{"compound": "nitrogen incorporated in place of oxygen in an amorphous InGaZnO₄ network quenched at 3 kelvin per picosecond", "system": "O site, original bond lengths Zn–O 1.96 Å, Ga–O 2.02 Å, In–O 2.19 and 2.26 Å", "method": "DFT-HSE06", "remark": "a learned potential made the glass; not checked against measurements, and a related check on crystals missed; one site in one model", "(+/-) thermodynamic transition level above the valence band edge [eV]": 1.55}
{"compound": "β-Ga₂O₃", "system": "V_O, O site with Ga coordination number 3 and average bond distance 1.91 Å, supercell moment 0 μB for charge +2, 1 μB for charge +1, metastable atomic arrangement for charge +2", "method": "DD-r2SCAN", "remark": "one charge is never the lowest (negative U)", "(2+/+) thermodynamic transition level above the valence band edge [eV]": 3.83, "(2+/+) thermodynamic transition level below the conduction band edge [eV]": 1.71}
{"compound": "a vacancy of Sn in free-standing monolayer SnS (puckered)", "method": "DFT-HSE06", "remark": "such values missed their lab check", "(0/2-) thermodynamic transition level above the valence band edge [eV]": 1.18, "(0/2-) thermodynamic transition level below the conduction band edge [eV]": 1.05, "ε(0/-2) − E_vac [eV]": -4.03}
{"compound": "zincblende SiC", "system": "La_C", "method": "G₀W₀@r2SCAN + r2SCAN relaxation energies", "remark": "less sure for a partly filled d or f shell; a charge may not be stable; an unsure finite-size correction; not converged with the cell's size; not checked against measurements", "(5+/4+) thermodynamic transition level above the valence band edge [eV]": -0.01}
{"compound": "wurtzite AlN", "space_group": "P63mc", "system": "La on Al's site", "method": "r2SCAN with HSE06 band edges + a polaron self-interaction correction", "remark": "less sure for a partly filled d or f shell; the host's gap may be too narrow", "(+/0) thermodynamic transition level above the valence band edge [eV]": 0.90, "(+/0) thermodynamic transition level below the conduction band edge [eV]": 4.70}
{"compound": "Fe on W's site in free-standing monolayer 2H-WSe2", "method": "DFT-HSE06", "remark": "a charge is only barely stable; such values missed their lab check", "(+/0) thermodynamic transition level above the valence band edge [eV]": 0.02, "(+/0) thermodynamic transition level below the conduction band edge [eV]": 2.06, "ε(+1/0) − E_vac [eV]": -5.45}
{"compound": "Al₃YN₄", "space_group": "Cm, no. 8", "system": "Si_N, ordered alloy, Wyckoff position 2a, coordinated by 4 Al at an average distance of 2.02 Å", "method": "r2SCAN with HSE06 band edges", "remark": "a lower state may be missing; an unsure finite-size correction; the host's gap may be too narrow; this method missed its lab check", "(5+/4+) thermodynamic transition level above the valence band edge [eV]": 1.35, "(5+/4+) thermodynamic transition level below the conduction band edge [eV]": 2.36}
{"compound": "zincblende CdTe", "system": "Sn_Te", "method": "r2SCAN+rVV10 with HSE06 band edges + a polaron self-interaction correction", "remark": "spin-orbit coupling matters here, and is left out; may be too deep; a charge may not be stable", "(-/2-) thermodynamic transition level above the valence band edge [eV]": 1.50, "(-/2-) thermodynamic transition level below the conduction band edge [eV]": 0.07}
{"compound": "HfO₂", "space_group": "Pca2₁, no. 29", "system": "B_O, Wyckoff 4a site, coordinated by 3 Hf and 1 O, mean neighbour distance 2.21 Å", "method": "DFT-HSE06", "remark": "an unsure finite-size correction; the host's gap may be too narrow", "(5+/3+) thermodynamic transition level above the valence band edge [eV]": 3.51, "(5+/3+) thermodynamic transition level below the conduction band edge [eV]": 2.57}
{"compound": "gamma-InSe", "system": "Si_Se, Wyckoff 3a site, 3-fold coordinated by In, mean neighbour distance 2.65 Å", "method": "DFT-HSE06", "remark": "a less sure level", "(0/-) thermodynamic transition level above the valence band edge [eV]": 0.58, "(0/-) thermodynamic transition level below the conduction band edge [eV]": 0.58}
{"compound": "zincblende ZnTe", "system": "Ruᵢ", "method": "DD-RSH-CAM", "remark": "a lower state may be missing; spin-orbit coupling matters here, and is left out; less sure for a partly filled d or f shell; a charge may not be stable; this method missed its lab check", "(2+/+) thermodynamic transition level above the valence band edge [eV]": 0.15, "(2+/+) thermodynamic transition level below the conduction band edge [eV]": 2.65, "(0/2-) thermodynamic transition level above the valence band edge [eV]": 2.72, "(0/2-) thermodynamic transition level below the conduction band edge [eV]": 0.09}
{"compound": "monoclinic ZrO₂", "space_group": "P2₁/c, no. 14", "system": "V_O, most stable configuration of each charge state", "method": "DFT-r2SCAN", "remark": "its two charges lie on unlike sites or axes; not checked against measurements", "(+/0) thermodynamic transition level above the valence band edge [eV]": 3.33, "pressure dependence of the (+1/0) level above EV, d(ET − EV)/dP [meV/GPa]": 3, "pressure coefficient of the energy separation from the (+1/0) level up to the CBM [meV/GPa]": -3}
{"compound": "B-Ta2O5", "space_group": "C2/c", "system": "interstitial N", "method": "DD-RSH-CAM", "remark": "a lower state may be missing; this method missed its lab check", "(0/-) thermodynamic transition level above the valence band edge [eV]": 3.79, "(0/-) thermodynamic transition level below the conduction band edge [eV]": 1.87, "(-/3-) thermodynamic transition level above the valence band edge [eV]": 4.57, "(-/3-) thermodynamic transition level below the conduction band edge [eV]": 1.08}
{"compound": "WS₂ (2H, freestanding monolayer, 2% biaxial compression) with Nb in place of one W atom", "method": "DFT-HSE06", "remark": "depends on the cell's size; such values missed their lab check", "(0/-) thermodynamic transition level above the valence band edge [eV]": 0.57, "(0/-) thermodynamic transition level below the conduction band edge [eV]": 1.98, "ε(0/-1) − E_vac [eV]": -5.46}
{"compound": "cassiterite (SnO₂)", "system": "Al_Sn", "method": "DD-RSH-CAM", "remark": "the carriers may be the host's own; a charge may not be stable; the host's gap may be too wide; this method missed its lab check", "(2+/0) thermodynamic transition level above the valence band edge [eV]": 1.49, "(2+/0) thermodynamic transition level below the conduction band edge [eV]": 2.65}
{"compound": "beta-Si₃N₄", "system": "Se_N, most stable configuration of each charge state", "method": "DFT-r2SCAN", "remark": "a doubtful state; its two charges lie on unlike sites or axes; not checked against measurements", "(+/-) thermodynamic transition level above the valence band edge [eV]": 3.20, "pressure dependence of the (+1/-1) level above EV, d(ET − EV)/dP [meV/GPa]": 5, "pressure coefficient of the energy separation from the (+1/-1) level up to the CBM [meV/GPa]": 9}